Ba3Sn2O7 (I4/mmm, tetragonal) by r2SCAN -> crystal density 6.81 g/cm^3, decomposition energy (negative if stable) -1 meV/atom, energy of cohesion 5.26 eV/atom
NaMgH3 (Pm-3m) by r2SCAN -> crystal density 1.49 g/cm^3, decomposition energy (negative if stable) 18 meV/atom, energy of cohesion 2.24 eV/atom
alpha-Zn2V2O7 (C2/c, monoclinic) by r2SCAN -> crystal density 3.95 g/cm^3, decomposition energy (negative if stable) -20 meV/atom, energy of cohesion 5.17 eV/atom
CsNa3P4O12·4H2O (Imm2, orthorhombic) by r2SCAN+rVV10 -> crystal density 2.59 g/cm^3, decomposition energy (negative if stable) 36 meV/atom, energy of cohesion 4.51 eV/atom
triclinic CuWO4 (P-1) by r2SCAN -> crystal density 7.74 g/cm^3, decomposition energy (negative if stable) 4 meV/atom, energy of cohesion 5.67 eV/atom [lab value: density 7.5 g/cm³ (298 K)]
NaPt6Ge4 (P-6m2, hexagonal) by r2SCAN -> crystal density 13.70 g/cm^3, decomposition energy (negative if stable) 14 meV/atom, energy of cohesion 5.09 eV/atom, N(E_F) 0.26 per eV per atom
Th2MgB10 (Pbam, orthorhombic), spin-restricted by r2SCAN -> crystal density 7.09 g/cm^3, energy of cohesion 6.24 eV/atom, N(E_F) 0.161 per eV per atom
C17H17O2N (P-1, triclinic) by r2SCAN+D4 -> crystal density 1.27 g/cm^3, decomposition energy (negative if stable) 175 meV/atom